Computed values

formula  case  theory  remark  result
outward diffusion of O at the Si/Ti-terminated C54-TiSi2(131) surface  axes a < b < c, the most weakly bound atom of an adsorbed layer of 5.4 O atoms/nm² (4 per cell), with the others left on the surface, from its most stable site up to 2.15 Å deep to that on the surface  BEEF-vdW on rescaled rev-vdW-DF2 geometries  not checked against measurements; metastable, as a structure with another adatom moved lies lower; a lower route may have been missed; the saddle leads to a state with another adatom moved  Ea (overall, without ZPE) 0.06 eV
α-cristobalite SiO2(101) with 4.9 single silanols per nm²  etch step (*O)3SiF + HF(g) + H2O(g) → (*O)2SiF2 + *OH + H2O(g) (HF breaking the Si-O back bond, with H2O as the proton's relay; biaxially strained by -2%), 1.57 nm² cell  RPBE//r²SCAN+rVV10  r2SCAN+rVV10 missed its lab check on barriers; a better way to the gas may need less  overall Ea (max. rise from any state to a later one, incl. desorption) 1.72 eV
bare α-Al2O3(1-102)  etch step (*F)2(*O)(*OH)2AlF → the surface without it + AlF3(g) (AlF3 leaving; once the site has reacted with 3 HF), 1.22 nm² cell  HSE06-D3(BJ)//r²SCAN+rVV10  not checked against measurements; it's only for a move to another site; other bonds change too; the saddle may be that of another motion  overall Ea (max. rise from any state to a later one, incl. desorption) 4.24 eV
inward diffusion of P at the Mo(110) surface  1.8 P atoms/nm², from its most stable site on the surface to that up to 2.15 Å deep  BEEF-vdW on rescaled rev-vdW-DF2 geometries  not checked against measurements; the saddle leads to a state with a displaced host atom  Ea (overall, without ZPE) 6.30 eV
Ge(111) whose top-layer Ge atoms each carry one H  etch step (*Ge)GeBr3 + H(g) → *Ge• + GeHBr3(g) (H• breaking the last Ge-Ge back bond), periodic surface cell, 1.25 nm² in area  HSE06-D3(BJ)//r²SCAN+rVV10  this method missed its lab check on barriers; no saddle was found; semilocal DFT tends to lower or remove radicals' barriers  overall activation barrier including product desorption (maximum energy increase from any state to a subsequent one) 0.62 eV
non-crystalline AlOF  ligand transfer F* + AlCl(CH3)2 → Cl* + AlF(CH3)2, which hands Cl to a top Al atom (originally bonded to 4 F and 2 O), periodic surface cell, 1.39 nm² in area  ωB97M-V//r²SCAN+rVV10  r2SCAN+rVV10 missed its lab check on barriers; a higher saddle may lie on the way; a lower path may exist; a more strongly bound state lies off this path; one site of one small amorphous model; the barrier may be largely the molecule's release from another site; the starting site has a lower form  overall activation barrier including product desorption (maximum energy increase from any state to a subsequent one) 2.17 eV
hydroxylated monoclinic HfO2(001), with 7.6 bridging OH per nm²  reaction O-Hf(C5H5)(NMe2)2* + H2O → O-Hf(C5H5)(NMe2)(OH)* + HNMe2 (co-reactant's ligand exchange; following O-H* + HfCp(NMe2)3 → O-Hf(C5H5)(NMe2)2* + HNMe2; the grafted Hf is bonded to two O and one OH of the surface), 1.06 nm² cell  RPBE//r²SCAN+rVV10  r2SCAN+rVV10 missed its lab check on barriers; a higher saddle may lie on the way; the barrier may be largely the molecule's release from another site; the path ends above the lowest product, and the step's own rise may be far lower  effective energy barrier including the desorption step (largest climb from any state to any later state) 0.93 eV